Calculated properties

The Zr-Si pair (ZrY–SiY) in cubic yttrium sesquioxide (charge +1, spin 1/2, on the Y site with 6 O at a mean 2.28 Å and the Y site with 6 O at a mean 2.28 Å, about C1 symmetry, nucleus: Y with 6 O at 2.21 to 2.66 Å, 3.98 Å from the atom with the most spin) was studied in PBEsol on HSE06 geometries (remark: hardly checked against measurements for such a metal; this charge is never the stable one; the isotropic part lacks core polarization), where its isotropic ⁸⁹Y hyperfine coupling a equals -38.9 MHz and its axial ⁸⁹Y hyperfine coupling b (A∥ = a + 2b) equals -3.06 MHz.